Calculated properties

bare Cu(111), reaction [C4H9S]* + Ru(EtCp)(NC4H4) → EtCp* + [C4H9S]Ru(NC4H4) (Ru(EtCp)(NC4H4) = (ethylcyclopentadienyl)(pyrrolyl)ruthenium) at a full inhibitor layer of butanethiol (bound by BuSH → C4H9S* + ½ H2; 6.1 per nm²), less one molecule per cell,, 1.48 nm² cell / rev-vdW-DF2//r2SCAN+rVV10 (remark: not checked against measurements) / reaction energy (from the separated reactants to the separated products) 2.67 eV
pristine W(110), reaction HfCp(OMe)3 → C8H13HfO3* + H* (by C-H scission; HfCp(OMe)3 = (cyclopentadienyl)trimethoxohafnium) at a full inhibitor layer of aniline (bound by aniline → C6H6N* + ½ H2; 2.7 per nm²), less one molecule per cell,, surface cell area 1.48 nm² / optB88-vdW//r2SCAN+rVV10 (remark: not checked against measurements; other bonds change too) / reaction energy (from the separated reactants to the adsorbed products) -2.79 eV
pristine Ru(0001), reaction MoO2Cl2 → MoOCl2* + O* at a full inhibitor layer of butanal (bound by butanal → C4H7O* + ½ H2; 3.8 per nm²), surface cell area 1.57 nm² / optB88-vdW//r2SCAN+rVV10 (remark: not checked against measurements; the inhibitors move aside, over an unknown barrier) / reaction energy (from the separated reactants to the adsorbed products) -1.48 eV
amorphous HfO₂ with 6.7 OH per 100 Å² of surface, reaction O-H* + HfCp(OMe)3 → O-Hf(OMe)3* + CpH (HfCp(OMe)3 = (cyclopentadienyl)trimethoxohafnium) at a full inhibitor layer of acetic acid (bound by AcOH + OH* → C2H3O2* + H2O; 6.7 per nm²), less one molecule per cell,, surface cell area 1.19 nm² / rev-vdW-DF2//r2SCAN+rVV10 (remark: not checked against measurements; a surface atom is drawn up, over an unknown barrier; one patch of a glass that a learned potential made) / reaction energy (from the separated reactants to the adsorbed products) -0.33 eV / reaction energy (from the separated reactants to the separated products) -0.21 eV
pristine Co(0001), reaction [C2H5O]* + MoCl5 → Cl* + [C2H5O]MoCl4* at a full inhibitor layer of ethanol (bound by EtOH → C2H5O* + ½ H2; 5.4 per nm²), less one molecule per cell,, surface cell area 1.47 nm² / rev-vdW-DF2//r2SCAN+rVV10 (remark: not checked against measurements; the reference layer relaxed to a lower form) / reaction energy (from the separated reactants to the separated products) -0.66 eV
O-precovered Mo(110) (θ = 0.5 ML, threefold hollows, 2×1 structure), reaction Ru(tmm)(CO)3 → RuC6H6O2* + CO* (Ru(tmm)(CO)3 = tricarbonyl(trimethylenemethane)ruthenium), surface cell area 1.12 nm² / rev-vdW-DF2//r2SCAN+rVV10 (remark: not checked against measurements) / reaction energy (from the separated reactants to the adsorbed products) -0.90 eV
methylated a-SiO₂ representing SiOCH, with surface densities of 2.8 nm⁻² for Si-CH₃ and 1.4 nm⁻² for OH, reaction O-H* + Mn(iPr-amd)2 → O-Mn(iPr-amd)* + HiPr-amd (Mn(iPr-amd)2 = bis(N,N'-diisopropylacetamidinato)manganese) at a full inhibitor layer of (dimethylamino)trimethylsilane (bound by SiMe3(NMe2) + H* → SiC3H9* + C2H7N; 0.7 per nm²), surface cell area 1.45 nm² / r2SCAN+rVV10 (remark: not checked against measurements; one patch of a glass that a learned potential made; the slab may have a lower form) / reaction energy (from the separated reactants to the adsorbed products) -1.51 eV / reaction energy (from the separated reactants to the separated products) 0.28 eV
bare TiN(100), reaction Ru(EtCp)(NC4H4) → C11H12NRu* + H* (by C-H scission, on the surface's metal atoms; Ru(EtCp)(NC4H4) = (ethylcyclopentadienyl)(pyrrolyl)ruthenium) at a full inhibitor layer of bis(dimethylamino)dimethylsilane (bound by SiMe2(NMe2)2 → SiC4H12N* + C2H6N*; 1.1 per nm²), less one molecule per cell,, 1.78 nm² cell / rev-vdW-DF2//r2SCAN+rVV10 (remark: not checked against measurements; its electronic state is in doubt) / reaction energy (from the separated reactants to the adsorbed products) -2.14 eV
disordered RuO₂ layer on Ru(0001), with 3.8 OH per nm² (a model of ruthenium's native oxide), reaction O-H* + Ru(EtCp)2 → O-Ru(EtCp)* + EtCpH (Ru(EtCp)2 = bis(ethylcyclopentadienyl)ruthenium) at a full inhibitor layer of acetylacetone (enol) (bound by Hacac + OH* → C5H7O2* + H2O; 2.5 per nm²), less one molecule per cell,, surface cell area 1.57 nm² / r2SCAN+rVV10 (remark: not checked against measurements; its electronic state is in doubt; one patch of a glass that a learned potential made) / reaction energy (from the separated reactants to the separated products) 0.69 eV
amorphous Si3N4 with 4.3 F and 4.3 NH per nm², reaction Ru(EtCp)2 → Ru(EtCp)* + EtCp* (opening one of the surface's Si-N bonds; Ru(EtCp)2 = bis(ethylcyclopentadienyl)ruthenium), 1.16 nm² cell / HSE06-D3(BJ)//r2SCAN+rVV10 (remark: not checked against measurements; its edge-sharing tetrahedra may be unusually reactive; one patch of a glass that a learned potential made; the slab has a lower form) / reaction energy (from the separated reactants to the adsorbed products) 1.78 eV
Si₀.₅Ge₀.₅(100)-(2×1) with the dangling bond of each dimer atom saturated by one H, reaction Si-H* + SiH3Cl → Si-SiH3* + HCl, surface cell area 1.22 nm² / ωB97M-V//r2SCAN+rVV10 (remark: not checked against measurements; one random arrangement of the alloy) / reaction energy (from the separated reactants to the adsorbed products) 0.51 eV / reaction energy (from the separated reactants to the separated products) 0.65 eV / desorption energy of the gaseous product 0.14 eV
amorphous MoO3 with 4.1 OH per nm² (a model of molybdenum's native oxide), carrying the product of O-H* + Ru(EtCp)(dmpd) → O-Ru(EtCp)* + Hdmpd, reaction Ru(EtCp)* + H2 → RuH(EtCp)* + H* (with that H on an atom that held the fragment), 1.46 nm² cell / optB88-vdW//r2SCAN+rVV10 (remark: not checked against measurements; one patch of a glass that a learned potential made; the precursor's own reaction is doubtful) / reaction energy (from the separated reactants to the adsorbed products) -0.18 eV
amorphous Al₂O₃ with 7.2 OH per 100 Å² of surface, reaction O-H* + Ru(C6H6)(chd) → O-Ru(C6H6)(chd·H)* (Ru(C6H6)(chd) = (benzene)(1,3-cyclohexadiene)ruthenium), surface cell area 1.11 nm² / rev-vdW-DF2//r2SCAN+rVV10 (remark: not checked against measurements; one patch of a glass that a learned potential made; other bonds change too; the slab has a lower form) / reaction energy (from the separated reactants to the adsorbed products, with the surface annealed) -0.95 eV
wurtzite CoO(0001) with 5.7 bridging OH per nm² (a model of cobalt's native oxide), reaction MoCl5 → MoCl4* + Cl* at a full inhibitor layer of 3-hexyne (bound by hexyne + H* → C6H11*; 2.8 per nm²), less one molecule per cell,, 1.40 nm² cell / HSE06-D3(BJ)//r2SCAN+rVV10 (remark: not checked against measurements; a surface atom is drawn up, over an unknown barrier) / reaction energy (from the separated reactants to the adsorbed products) -3.36 eV
Si(100)-(2×1):NH₂,H (one pair per dimer, NH₂ confined to one side of the dimer row), reaction Ru(dmbd)(CO)3 → Ru(dmbd)(CO)2* + CO (Ru(dmbd)(CO)3 = tricarbonyl(2,3-dimethylbutadiene)ruthenium), surface cell area 1.18 nm² / HSE06-D3(BJ)//r2SCAN+rVV10 (remark: not checked against measurements) / reaction energy (from the separated reactants to the adsorbed products) 0.45 eV / reaction energy (from the separated reactants to the separated products) 0.60 eV / desorption energy of the gaseous product 0.15 eV